Calculated properties

With PBE, we obtain for cubic Li2AgPb [F-43m] a formation energy of -0.27 eV/atom.